tantalum arsenide [I4<sub>1</sub>md], Cd<sub>Ta</sub>, on 1 of 18 sublattice sites
functional: DFT (PBEsol)
substitution energy: 3.38 eV

AlCoMn<sub>2</sub> [F-43m], Si<sub>Co</sub>, on 1 of 8 sublattice sites
functional: r2SCAN meta-GGA
remark: doubtful
substitution energy: 0.98 eV

AlOY<sub>3</sub> [Pm-3m], Ta<sub>Y</sub>, on 1 of 24 sublattice sites
functional: DFT (PBEsol)
remark: doubtful
substitution energy: 2.27 eV

SbYZr [I4/mmm], Pb<sub>Sb</sub>, on 1 of 10 sublattice sites
functional: PET-OMat-S (machine-learned potential)
substitution energy: 1.32 eV

Al<sub>2</sub>Ca<sub>6</sub>O [C2/m], N<sub>O</sub>, on 1 of 4 sublattice sites
functional: SevenNet-l3i5 (machine-learned potential)
substitution energy: 3.22 eV

Al<sub>4</sub>As<sub>5</sub>In<sub>4</sub>P<sub>3</sub> [Cm], Cd<sub>In</sub> (site 2 of 4), on 1 of 8 sublattice sites
functional: SevenNet-l3i5 (machine-learned potential)
substitution energy: 0.20 eV

CoIn<sub>6</sub> [P4/mmm], Ga<sub>In</sub> (site 1 of 3), on 1 of 24 sublattice sites
functional: r2SCAN meta-GGA
substitution energy: 0.15 eV

15R-SiC [R3m], Se substituting for Si (site 3 of 5), 1 in 35
functional: DFT (PBEsol)
substitution energy: 5.82 eV

CSn<sub>3</sub>Zr<sub>5</sub> [P6<sub>3</sub>/mcm], Pb<sub>Sn</sub>, on 1 of 12 sublattice sites
functional: HSE06 hybrid DFT
substitution energy: 0.67 eV

ScNi2Zn10 [P-1], Ag substituting for Ni, 1 in 4
functional: r2SCAN meta-GGA
substitution energy: 0.91 eV

AlGa<sub>3</sub>In<sub>4</sub>Sb<sub>8</sub> [Cm], Cd<sub>Ga</sub> (site 2 of 3), on 1 of 6 sublattice sites
functional: r2SCAN meta-GGA
substitution energy: 0.48 eV

Ti5Se4 [I4/m], Te substituting for Se, 1 in 12
functional: HSE06 hybrid DFT
substitution energy: 1.02 eV

B2 AlIr, Mo<sub>Al</sub>, on 1 of 16 sublattice sites
functional: SevenNet-0 (machine-learned potential)
substitution energy: 1.46 eV

AgIn<sub>5</sub>Te<sub>8</sub> [P-42m], As<sub>Te</sub> (next to 3 In), on 1 of 16 sublattice sites
functional: SCAN+rVV10
remark: doubtful: it includes the strain energy of another functional's geometry
substitution energy: 0.72 eV

Ba<sub>3</sub>KNb<sub>4</sub>O<sub>12</sub> [P4/mmm], N<sub>O</sub> (site 3 of 3), on 1 of 24 sublattice sites
functional: HSE06 hybrid DFT
remark: doubtful
substitution energy: 2.79 eV

AlNb<sub>5</sub> [C2/m], Sn<sub>Al</sub>, on 1 of 4 sublattice sites
functional: HSE06 hybrid DFT
substitution energy: -0.13 eV

A15 PdV<sub>3</sub>, Ag<sub>Pd</sub>, on 1 of 8 sublattice sites
functional: r2SCAN meta-GGA
substitution energy: 1.74 eV

D019 Ir<sub>3</sub>W [P6<sub>3</sub>/mmc], Ni<sub>W</sub>, on 1 of 6 sublattice sites
functional: OFR2
remark: doubtful: it includes the strain energy of another functional's geometry
substitution energy: 1.59 eV

indium phosphate [I4<sub>1</sub>/amd], Ge<sub>In</sub>, on 1 of 6 sublattice sites
functional: PET-OMat-S+D3(BJ) (machine-learned potential)
substitution energy: 2.42 eV

D019 Ti3Sn [P63/mmc], Li substituting for Sn, 1 in 6
functional: r2SCAN meta-GGA
substitution energy: 2.50 eV

ε-Ti2N [P42/mnm], Ta substituting for Ti, 1 in 16
functional: DFT (PBEsol)
substitution energy: 0.65 eV

NSr<sub>3</sub>Zn [R-3m], Mg<sub>Zn</sub>, on 1 of 7 sublattice sites
functional: r2SCAN meta-GGA
substitution energy: 0.24 eV

NbIr3 [Pm-3m], Pb substituting for Ir, 1 in 24
functional: rev-vdW-DF2
remark: doubtful: it includes the strain energy of another functional's geometry
substitution energy: 3.67 eV

CGaTi<sub>2</sub> MAX phase, Tl<sub>Ga</sub>, on 1 of 8 sublattice sites
functional: r2SCAN+SOC
substitution energy: 0.73 eV

ordered Cd<sub>0.6</sub>Zn<sub>0.4</sub>S [Cm], In<sub>Cd</sub> (site 2 of 3), on 1 of 9 sublattice sites
functional: BLYP
remark: doubtful: it includes the strain energy of another functional's geometry
substitution energy: 0.74 eV

RuTiV [I4mm], Hf<sub>Ti</sub>, on 1 of 9 sublattice sites
functional: r2SCAN meta-GGA
substitution energy: 0.51 eV

Co<sub>6</sub>IrTi [P4/mmm], Pt<sub>Ir</sub>, on 1 of 4 sublattice sites
functional: r2SCAN meta-GGA
remark: doubtful
substitution energy: -0.23 eV

MoS<sub>2</sub>Se<sub>2</sub>W [Pmm2], I<sub>S</sub> (next to 1 Mo and 2 W), on 1 of 8 sublattice sites
functional: DFT-LDA
remark: doubtful: it includes the strain energy of another functional's geometry
substitution energy: 2.03 eV

SSe<sub>5</sub>Zr<sub>3</sub> [P3m1], Sn<sub>Zr</sub> (site 1 of 3), on 1 of 12 sublattice sites
functional: optB86b-vdW
remark: doubtful: it includes the strain energy of another functional's geometry
substitution energy: 3.73 eV

CuKS [P6<sub>3</sub>/mmc], Ba<sub>K</sub>, on 1 of 8 sublattice sites
functional: PET-OMat-S (machine-learned potential)
substitution energy: -0.22 eV

AgCa<sub>4</sub>Pd [P4/mcc], Ni<sub>Pd</sub>, on 1 of 4 sublattice sites
functional: AM05
remark: doubtful: it includes the strain energy of another functional's geometry
substitution energy: 1.65 eV

GaPt<sub>4</sub>Sn [P4/mmm], Zn<sub>Ga</sub>, on 1 of 4 sublattice sites
functional: PET-MAD-S 1.6 (machine-learned potential)
substitution energy: 0.87 eV